{"compound": "pristine Ru(0001) compared to a-SiO₂ with a surface OH density of 4.1 per nm²", "system": "initial uptake of tricarbonyl(trimethylenemethane)ruthenium after the inhibitor butylamine (100 Pa; a full layer wherever it stays), P_prec = 10 Pa", "method": "transition-state theory on rev-vdW-DF2//r²SCAN+rVV10 (no better than guessing on published processes)", "remark": "this method missed its lab check on sticking probabilities; first steps on ideal surfaces, not a film's selectivity; one patch of a glass that a learned potential made; the limits are for a further step that takes 1 s or no time; the reference surface relaxed to a lower form; the slab has a lower form; this approach missed its lab check on selectivity; uptake on Ru(0001) is rough", "log10 uptake-rate ratio, Ru(0001) over SiO₂, at 250 °C (lower bound)": 3.2, "log10 uptake-rate ratio, Ru(0001) over SiO₂, at 350 °C (lower bound)": 2.8, "maximum log10 ratio of uptake rates, Ru(0001) over SiO₂, at 250 °C (upper bound)": 5.5, "maximum log10 ratio of uptake rates, Ru(0001) over SiO₂, at 350 °C (upper bound)": 6.8}